First-principles data

| crystal | symmetry | case | method | remark | result |
|---|---|---|---|---|---|
| Sr2HfRuO6 | No. 87 | K_Sr center, 1 in every 6 substituted | r2SCAN | - | N(E) within ~0.4 eV of EF 0.185 states/eV per atom; spin polarisation of the electronic states near the Fermi level -98.99 %; total spin magnetic moment of the cell 7 μB; maximum atom-resolved spin moment 1.271 μB |
| SnSi2Ge3C6 | No. 8 | - | HSE06 | doubtful: it includes the strain energy of another functional's geometry | mixing energy relative to SnSi5C6 and SnGe5C6 in the Cm structure 9.219 meV/atom |
| L12 ScAl3 | - | neutral V_Sc center, 32-atom simulation cell, Sc-rich chemical potentials | PBEsol | - | E_form 2.6 eV |
| chalcopyrite AgInS2 | I-42d | (110) surface, 8.2 Å film | revTPSS | - | electron affinity 4.5 eV |
| MoSiC2 | R3m | neutral C-on-Mo antisite, 28-atom cell, from the pure elements | LDA | doubtful: it includes the strain energy of another functional's geometry | E_form 2.2 eV |
| Zn2SSe | No. 115 | Al_Zn center (next to 4 S), 1 in every 16 substituted | PET-OMAD-S (machine-learned potential) | - | substitutional energy 0.0 eV |
| Hf2ZrS3Se3 | Cm | - | vdW-DF-C09 | - | hole eff. mass (directional harmonic avg.) 0.344 m0 |
| GeS2 | No. 137 | freestanding sheet, layer count 4 | HSE06@PBE | - | calculated minimum direct band gap 2.433 eV |